Computed values

| Formula | Method | Remark | B-B distance in the transition state (breaking bond) [Å] | Net Bader charge on the adsorbate in the transition state [e] | Zero-point correction to the forward barrier [eV] |
|---|---|---|---|---|---|
| BBB(ads) → B2(ads) + B(ads) on Ni-terminated δ-Ni2Si(100) (axes b < a < c) | rev-vdW-DF2 | the saddle has no imaginary mode on a rigid slab; the surface itself rearranges | 2.55 | -1.06 | -0.04 |